compound & system & functional & remark & binding energy per atom relative to isolated adatoms (positive = bound) [eV] & per-atom atomization energy of the supported cluster, to free atoms and the bare surface [eV] & E_4 + E_2 − E$_{N}$ (adsorbed clusters, N the total number of atoms) [eV] \\
\hline
6-atom Mn cluster on the hydroxylated m-HfO$_{2}$ (-111) surface, with terminal and bridging OH coverages of 2.3 and 2.3 nm⁻² & lowest-energy structure found, unreacted with the surface & HSE06+D3(BJ)//r2SCAN+rVV10 & the same calculation in r2SCAN+rVV10 missed its lab check; rests on an intact structure that is metastable against reacting with the surface & 0.64 & 1.63 & 0.53 \\